Task: estimate the PBEsol result for the neutral copper vacancy (site 3 of 5) in ordered Cu<sub>7</sub>In<sub>0.5</sub>Ga<sub>0.5</sub> (P4/mmm) (32-atom cell).
Answer: DOS within ~0.4 eV of E<sub>F</sub> 0.305 states/eV per atom

Q: What does MACE-MPA-0 (machine-learned potential) give for Fe<sub>2</sub>Pt (I4<sub>1</sub>/amd)?
A: The V/N is 13.5 Å3/atom.

Q: What does LDA give for the (100) facet of CaRuSn (P4/nmm) (13.5 Å film)?
A: The work function φ is 3.83 eV.

Q: What does AM05 give for the (100) facet of AlSc<sub>2</sub>Zn<sub>2</sub> (P4/mbm) (6.7 Å film)?
A: The work function φ is 2.57 eV.

Q: What does r²SCAN give for the (110) surface of TiMo2Al (F-43m) (6.6 Å film)?
A: The average nearest-neighbor distance ⟨d<sub>NN</sub>⟩ is 2.655 Å, the distance between the top and bottom atomic planes of the slab is 4.627 Å and the min. internuclear distance is 2.545 Å.

Q: What does HSE06+D3(BJ) give for AsS<sub>3</sub>Sb (Pnma)?
A: The calculated max. energy gap near E<sub>F</sub> is 1.911 eV and the calculated E<sub>LUMO</sub> − E<sub>HOMO</sub> is 1.911 eV.
Experimentally, AsS3Sb (amorphous) has an optical gap of 1.93 eV (film, 298 K, indirect allowed Tauc fit, as-prepared, optical transmission).

Q: What does HSE06 give for ordered BiPTe<sub>0.75</sub>S<sub>0.25</sub> (Pm)?
A: The DOS within ~0.4 eV of E<sub>F</sub> is 0.078 states/eV per atom.

Task: estimate the PET-OMAD-S (machine-learned potential) result for copper-site antimony in Ba<sub>2</sub>CuO<sub>3</sub> (Immm) (1 in 5).
Answer: substitution energy E<sub>sub</sub> -0.65 eV